Calculated properties

HfOsAl2 (space group Fm-3m)
functional: r2SCAN
theoretical density: 11.25 g/cm^3
cohesive energy per atom: 5.74 eV/atom
density of states at the Fermi energy: 0.44 per eV per atom

Fe2ReO6 (space group P42/mnm)
functional: r2SCAN
theoretical density: 6.92 g/cm^3
decomposition energy (negative if stable): 59 meV atom⁻¹
cohesive energy per atom: 5.43 eV/atom

La2PtSi3 (space group Pmma)
functional: r2SCAN
theoretical density: 7.00 g/cm^3
decomposition energy (negative if stable): 8 meV atom⁻¹
cohesive energy per atom: 5.69 eV/atom
density of states at the Fermi energy: 0.44 per eV per atom

monoclinic V6C5 (space group C2/m)
functional: r2SCAN
theoretical density: 5.70 g/cm^3
decomposition energy (negative if stable): -21 meV atom⁻¹
cohesive energy per atom: 6.67 eV/atom
density of states at the Fermi energy: 0.56 per eV per atom

Na2MgBeF6 (space group Fm-3m)
functional: PBE
theoretical density: 3.03 g/cm^3
decomposition energy (negative if stable): 139 meV atom⁻¹
cohesive energy per atom: 4.46 eV/atom

ReB (space group P-6m2)
functional: PBE
theoretical density: 15.30 g/cm^3
cohesive energy per atom: 7.34 eV/atom
density of states at the Fermi energy: 0.28 per eV per atom

Gd2Mg2Ru (space group I4/mmm)
functional: r2SCAN
theoretical density: 6.37 g/cm^3
decomposition energy (negative if stable): 2 meV atom⁻¹
cohesive energy per atom: 3.74 eV/atom
density of states at the Fermi energy: 0.58 per eV per atom

HoRu2Ge2 (space group I4/mmm)
functional: r2SCAN
theoretical density: 9.73 g/cm^3
decomposition energy (negative if stable): -70 meV atom⁻¹
density of states at the Fermi energy: 0.44 per eV per atom

CsTlTiO3 (space group Cmcm)
functional: r2SCAN
theoretical density: 5.92 g/cm^3
decomposition energy (negative if stable): 2 meV atom⁻¹
cohesive energy per atom: 5.01 eV/atom

Chevrel-phase KMo6S8
functional: r2SCAN
theoretical density: 4.90 g/cm^3
decomposition energy (negative if stable): 29 meV atom⁻¹
cohesive energy per atom: 4.77 eV/atom
density of states at the Fermi energy: 0.52 per eV per atom

AlCrSe3 (space group P-3m1)
functional: r2SCAN+rVV10
theoretical density: 4.64 g/cm^3
decomposition energy (negative if stable): 54 meV atom⁻¹
cohesive energy per atom: 4.00 eV/atom

TlSnSbSe3 (space group P3m1)
functional: r2SCAN+rVV10
theoretical density: 6.77 g/cm^3
decomposition energy (negative if stable): 18 meV atom⁻¹
cohesive energy per atom: 3.19 eV/atom
density of states at the Fermi energy: 0.00 per eV per atom